Calculated properties

compound  symmetry  functional  computed VBM–CBM gap [eV]
LiCe₂CuO₂Te₂  P4̄m2  HSE  2.6